Calculated properties

When CaMnAl4SiO3(PO4)3(OH)5 (C2/m) is calculated with r2SCAN+U shifted to the HSE06 gap, the refractive index n along [010] at λ = 589 nm is 1.65, the index of refraction at 30° to the a-axis for a wavelength of 589 nm is 1.66 and the refractive index at 589 nm at 54° to the c axis is 1.67.